First-principles data

Within DFT-PBEsol, MnAl (#221) (spins up-up-down-down) is found to have a theoretical VBM–CBM gap of 0.00 eV.